crystal  space group  system  method  adhesion work on the Pt(111) surface (r2SCAN meta-GGA) [J/m2]  r2SCAN wetting ratio with Pt(111)  interfacial energy with Pt(111) (r2SCAN) [J/m2]
calcium hafnium oxide  R3̄  partner: Pt(111)  r2SCAN  0.36  0.11  2.32
Tl₃Sr₂YO₈  P2₁/m  partner: Pt(111)  r2SCAN  1.89  0.55  0.80